Computed values

PBE+D3(BJ) run on MgZnO2(11-20) slab (P3m1), 6.6 Å thin film finished: computed band gap E_g = 2.22 eV [expt.: Mg0.5Zn0.5O (alloy): band gap = 4.5 eV (film)]